Computed values

According to r²SCAN, MgZnO2 (Pmc21) with Ge on 12.5% of the Mg sites (2.6×10²¹ cm⁻³) (ordered alloy, periodic array of neutral dopants, at the undoped r2SCAN lattice, no spin-orbit coupling) (remark: not checked against measurements; the host is distorted throughout the cell; the conduction band edge is ill-defined) has a shift on doping of the lowest level into which the conduction band edge splits of -1.720 eV, a spectral weight of the lowest level into which the conduction band edge splits of 35 %, a shift on doping of the second-lowest level into which the conduction band edge splits of 0.836 eV and a spectral weight of the second-lowest level into which the conduction band edge splits of 58 %. According to HSE06 on r²SCAN geometries, carbon-doped InSb (F-43m) with a dopant concentration of 9.0×10²⁰ atoms/cm³ (6.25% of the indium replaced) (periodic array of neutral dopants, at the undoped r2SCAN+rVV10 lattice, no spin-orbit coupling) (remark: not checked against measurements; its carriers are neither clearly free nor bound; the conduction band edge is ill-defined) has a shift on doping of the lowest level into which the conduction band edge splits (majority spin) of -0.871 eV, a spectral weight of the lowest level into which the conduction band edge splits (majority spin) of 59 %, a shift on doping of the second-lowest level into which the conduction band edge splits (majority spin) of 1.029 eV and a spectral weight of the second-lowest level into which the conduction band edge splits (majority spin) of 36 %. According to HSE06 on r²SCAN geometries, oxygen-doped AlSb (F-43m) with a dopant concentration of 5.4×10²⁰ atoms/cm³ (3.12% of the antimony replaced) (periodic array of neutral dopants, at the undoped r2SCAN+rVV10 lattice, site symmetry 3m, no spin-orbit coupling) (remark: not checked against measurements) has a shift on doping of the lowest level into which the conduction band edge splits (majority spin) of 0.006 eV, a spectral weight of the lowest level into which the conduction band edge splits (majority spin) of 81 %, a shift on doping of the second-lowest level into which the conduction band edge splits (majority spin) of 0.282 eV and a spectral weight of the second-lowest level into which the conduction band edge splits (majority spin) of 9 %. At the LAK on r²SCAN geometries level, bromine-doped ZnTe (F-43m) with a dopant concentration of 2.8×10²⁰ atoms/cm³ (1.56% of the tellurium replaced) (periodic array of neutral dopants, at the undoped r2SCAN+rVV10 lattice, no spin-orbit coupling) (remark: not checked against measurements) shows a shift on doping of the lowest level into which the conduction band edge splits of -0.175 eV, a spectral weight of the lowest level into which the conduction band edge splits of 62 %, a shift on doping of the second-lowest level into which the conduction band edge splits of 0.114 eV and a spectral weight of the second-lowest level into which the conduction band edge splits of 34 %.